{"formula": "La2TiN2TeS", "sg": "I4mm", "xc": "PBEsol", "La2TiN2S2–La2TiN2Te2 mixing energy (I4/mmm endmembers as reference) [meV/atom]": 15.01}
{"formula": "La4Ti2N4TeS3", "sg": "Amm2", "xc": "PBEsol", "La2TiN2S2–La2TiN2Te2 mixing energy (I4/mmm endmembers as reference) [meV/atom]": 35.77}